Calculated properties

## BiIn7 (No. 225)
DFT-r2SCAN results
450 nm reflectance: 84 %
550 nm reflectance: 87 %
633 nm reflectance: 85 %
650 nm reflectance: 85 %

## AlAu2Mg (No. 225)
DFT-r2SCAN results
450 nm reflectance: 84 %
550 nm reflectance: 83 %
633 nm reflectance: 77 %
650 nm reflectance: 76 %

## Ti2GaC MAX phase (P63/mmc)
DFT-r2SCAN results
450 nm reflectance: 47 %
550 nm reflectance: 50 %
633 nm reflectance: 51 %
650 nm reflectance: 51 %

## B3Cu2Ir4 (No. 38)
DFT-r2SCAN results
450 nm reflectance: 49 %
550 nm reflectance: 48 %
633 nm reflectance: 46 %
650 nm reflectance: 46 %